We ran GGA-PBEsol on MnS (P63/mmc, no. 194) (+3.38% shear, axes [1-100] and [0001]) and found that its net magnetic moment μ is 0.00 μ_B/atom.
We ran PBE+D3(BJ) on Sr2CuO2Br2 (I4/mmm, no. 139) and found that its density of states within about 0.2 eV of the Fermi energy is 0.131 states/eV per atom.